When the etch step (*O)3SiF + SF4(g) → (*O)2SiF2 + *OSF3 (SF4 breaking the Si-O back bond) on amorphous SiO2 with 4.1 OH per nm² (at the Si that starts bonded to F at 1.58, O at 1.60, O at 1.61 and O at 1.63 Å, whose 1.60 Å bond breaks, 1.45 nm² cell) is calculated with r2SCAN+rVV10 (remark: not checked against measurements; one patch of a glass that a learned potential made; one site of one small amorphous model; the reference surface relaxed to a lower form; the surface is metastable, as it has a lower form), the reaction energy ΔE at the best site identified (product minus isolated reactants) is -1.71 eV.